We ran DFT-PBEsol on chalcopyrite AgTlSe2 [No. 122] (-2.25% biaxial strain parallel to (100)) (remark: without LO-TO splitting) and found that its highest optical phonon frequency at Γ is 180 cm^-1.

We ran DFT (r2SCAN) on Zn3MoN4 [No. 121] (remark: without LO-TO splitting) and found that its highest optical phonon frequency at Γ is 847 cm^-1.